DFT results

| Crystal | Symmetry | Case | Functional | Remark | Result |
|---|---|---|---|---|---|
| BiSbTe3 | Cm, monoclinic | - | hybrid DFT (HSE06) | doubtful: it includes the strain energy of another functional's geometry | relative energy E_rel (reference: P2/m ordering) 1.440 meV atom⁻¹ |
| lanthanum boride LaB6 | Pm-3m, cubic | biaxial ε_∥ = +1.5%, (001) plane | PET-OMat-S (machine-learned potential) | - | strain energy E_s 6.632 meV atom⁻¹; direction-averaged in-plane stress σ_ip (positive for tension) 6.890 GPa |
| AlGa2N3 | Cc | -0.5% uniaxial strain along [100] | DFT (PBEsol) | - | hole eff. mass (directional harmonic avg.) 0.557 m_e; strain energy E_s 0.267 meV atom⁻¹; uniaxial tensile stress (negative in compression) -1.444 GPa |
| hafnium tungsten titanium oxide HfWTi2O8 | Cmmm, orthorhombic | - | hybrid DFT (HSE06) | - | largest single-site spin moment (m_max) 0.599 Bohr magnetons |
| barium ruthenium lead oxide Ba2RuPbO6 | P4/mmm, tetragonal | - | DFT (PBEsol) | - | net magnetic moment μ 0.3 μB per atom |
| In-Pb compound In3Pb | Cmmm, orthorhombic | constrained to the In3Ga lattice | DFT (PBEsol) | - | minimum optical phonon frequency ω_min at the Γ point (imaginary modes negative) 42.82 1/cm |
| lutetium nickel silicide Lu3Ni2Si3 | Cmcm, orthorhombic | - | DFT (PBE) | - | mean atomic volume 17 Å^3/atom |
| SnZn2GeO6 | R3, rhombohedral | biaxial ε_∥ = +0.75%, (0001) plane | SevenNet-l3i5 (machine-learned potential) | - | strain energy E_s 1.383 meV atom⁻¹; direction-averaged in-plane stress σ_ip (positive for tension) 2.701 GPa |